r²SCAN shifted to the HSE06 gap run on gamma-trilithium vanadate finished: refractive index extrapolated to infinite wavelength = 1.83, high-frequency relative permittivity = 3.36, index of refraction at 589 nm = 1.87, long-wavelength birefringence = 0.003, birefringence at 589 nm = 0.003, Abbe's number = 31
r²SCAN shifted to the HSE06 gap run on K2SbClF6 in P1 finished: refractive index extrapolated to infinite wavelength = 1.43, high-frequency relative permittivity = 2.06, index of refraction at 589 nm = 1.45, long-wavelength birefringence = 0.006, birefringence at 589 nm = 0.004, Abbe's number = 46
r²SCAN shifted to the HSE06 gap run on Na3LaPu2S6 in C2/m finished: refractive index extrapolated to infinite wavelength = 2.19, high-frequency relative permittivity = 4.80, index of refraction at 589 nm = 2.31, long-wavelength birefringence = 0.208, birefringence at 589 nm = 0.284, E_onset (direct absorption, α = 1/μm) = 2.66 eV
r²SCAN+U+rVV10 shifted to the HSE06 gap run on TlSrTiCl6 in Cc finished: refractive index extrapolated to infinite wavelength = 1.91, high-frequency relative permittivity = 3.65, index of refraction at 589 nm = 1.96, long-wavelength birefringence = 0.046, birefringence at 589 nm = 0.050, E_onset (direct absorption, α = 1/μm) = 2.81 eV